DFT results

1. 4H-silicon carbide, erbium replacing carbon, 4H polytype, quasi-cubic (k) C site, charge +2, 1 unpaired electron, Er relaxed off the site, no free-carrier scattering, 1e20 defects/cm³, averaged over directions: PBEsol (partly with r2SCAN force constants) + T-matrix and Boltzmann transport (remark: the same calculation in r2SCAN missed its lab check on dopants that give free carriers; the defect's scattering is probably a little low; leaves out scattering by the defect's spin or reorientation; from a small supercell, whose images affect the defect strongly) reduction of the lattice thermal conductivity at 300 K 82 %, added thermal resistivity at 300 K 10 m K/kW